Simulation summary

Compound & Symmetry & System & Theory & Remark & Smallest-magnitude principal value of the ²⁹Si hyperfine tensor [MHz] & Middle principal silicon-29 HFC value by magnitude [MHz] & ²⁹Si principal hyperfine coupling constant of largest magnitude [MHz] \\
\hline
diamond cubic Si & - & substitutional carbon impurity adjacent to a hydrogen interstitial (C_Si–Hᵢ), charge 0, spin 1/2, about C3v symmetry, nucleus: Si with 4 Si at 2.35 to 2.36 Å, 5.68 Å from the atom with the most spin, mean of 3 alike & DFT-HSE06 & the isotropic part lacks core polarization & -21.7 & -22.2 & -28.9 \\
low quartz (O₂Si) & - & hafnium substituting for silicon adjacent to an oxygen vacancy defect (Hf_Si–Vac_O), charge +1, spin 1/2, about C1 symmetry, nucleus: Si with 3 O at 1.58 to 1.59 Å, with the most spin & DFT-HSE06 & this charge is never the stable one; the isotropic part lacks core polarization & -314 & -315 & -405 \\
β-Si3N4 & P63/m & Ti on Si's site, charge -2, spin 1, about Cs symmetry, nucleus: Si with 4 N at 1.72 to 1.74 Å, 4.66 Å from the atom with the most spin & DFT-HSE06 & the isotropic part lacks core polarization & -11.4 & -11.5 & -13.5 \\
4H-CSi & P6₃mc & magnesium substituting for silicon adjacent to a hydrogen interstitial (Mg_Si–Hᵢ), 4H polytype, charge 0, spin 1/2, on the quasi-cubic site of Si, about C1 symmetry, nucleus: Si with 4 C at 1.86 to 1.91 Å, 1.87 Å from the atom with the most spin & DFT-HSE06 & the isotropic part lacks core polarization & 24.9 & 25.4 & 26.2 \\